Simulation summary

Hf5Sn4 (space group P63/mcm), neutral Hf vacancy (7-fold site), 36-atom cell, Hf-rich / OFR2 (remark: doubtful: it includes the strain energy of another functional's geometry) / formation energy: 1.90 eV
RbK2NbO4 (space group I-42m), (100) surface, 14.8 Å film / r²SCAN / electron affinity: 1.86 eV
PbS (space group P21/m) / DSH / theoretical widest gap near the Fermi level: 1.688 eV / theoretical gap between filled and empty levels: 1.688 eV; vs experimental value: PbS (phase not stated): band gap 0.41 eV (bulk value)
(101)-oriented hafnium diantimonide surface (space group I4/mcm), 4.5 Å film / r²SCAN / theoretical band gap: 0.00 eV
MgCoPd₆ (space group P4/mmm), Cd_Pd defect (next to 4 Mg and 8 Pd), 1 in 24 / r²SCAN / density of states within about 0.4 eV of the Fermi level: 0.797 states/eV per atom / spin polarisation near the Fermi level: -25.41 % / net spin moment of the cell: 12.85 μB / largest spin moment on one atom: 2.250 μB
NiIn₂GeO₆ (space group R3), Fe_Ge defect, 1 in 4 / r²SCAN / lattice constant a: 5.246 Å / lattice constant c: 13.77 Å / mean distance from the doped site to its 6 nearest neighbours: 1.992 Å / change in volume per atom: 0.012 %
Ca2NF (space group Fd-3m), (001) surface, 7.4 Å film / N12 / ionization energy: 2.62 eV
GaBNP, V_N× defect in a sheet, 32-atom cell / r²SCAN (remark: doubtful) / ionization energy: 4.25 eV
La₄OsRhFe₂Si₈ (space group Cm) / GGA-PBEsol / density of states within about 0.4 eV of the Fermi level: 0.547 states/eV per atom / energy of mixing from La2OsFeSi4 and La2RhFeSi4 in the Amm2 structure: -2.676 meV/atom
Sr₄Ti₄O₁₁ (space group Pmm2), N_O defect (site 1 of 5), 1 in 22 / r²SCAN / lattice constant a: 5.539 Å / lattice constant b: 7.825 Å / lattice constant c: 5.542 Å / mean distance from the doped site to its 2 nearest neighbours: 1.908 Å / change in volume per atom: 0.151 %
ordered Hf₀.₅Zr₀.₅S₀.₅Se₁.₅ (space group P3m1), Oᵢ× defect, 48-atom cell, from the pure elements / r²SCAN+rVV10 (remark: doubtful: it includes the strain energy of another functional's geometry) / formation energy: -1.63 eV
In₂Bi₃Sb (space group P-6m2) / r²SCAN+rVV10 / volume: 30.0 Å³ per atom
K₈Na₃Tl₁₃ (space group R-3m), V_Tl× defect (next to 5 K, 1 Na and 6 Tl), 24-atom cell / r²SCAN / mean outward shift of the defect site's first shell of neighbours: 0.010 Å / largest shift of a host atom: 0.153 Å
Zr₄AlAs (space group P4/mcc), Nᵢ× defect, 24-atom cell / v2-sregTM / density of states within about 0.4 eV of the Fermi level: 0.674 states/eV per atom
LaBrI2 (space group P21/m), (110) surface, 11.6 Å film / r²SCAN+D4 (remark: doubtful: it includes the strain energy of another functional's geometry) / surface energy: 0.32 J/m²
CdSn7O8 (space group P4mm) / HSE06+D3(BJ) / density of states within about 0.4 eV of the Fermi level: 0.110 states/eV per atom